First-principles data

hexagonal La2O3 (space group P-3m1), N on O's site next to a vacancy of La, charge +4, at a 4-fold site of O, C1 symmetry, atom: the defect's N, with 3 O and 2 La as neighbours by r2SCAN → single-atom spring constant k<sub>max</sub> along the stiffest direction with all other atoms clamped 79.1 eV/Å², intermediate principal value of the onsite force-constant tensor Φ<sub>ii</sub> (all other atoms clamped) 66.2 eV/Å², self-force constant along the softest principal axis with the rest of the lattice frozen 25.4 eV/Å²
polar orthorhombic hafnia (space group Pca2<sub>1</sub>), Si substitutional on Hf, charge -2, C1 symmetry, atom: the defect's Si, with 3 O as neighbours by r2SCAN → single-atom spring constant k<sub>max</sub> along the stiffest direction with all other atoms clamped 18.7 eV/Å², intermediate principal value of the onsite force-constant tensor Φ<sub>ii</sub> (all other atoms clamped) 15.3 eV/Å², self-force constant along the softest principal axis with the rest of the lattice frozen 12.4 eV/Å²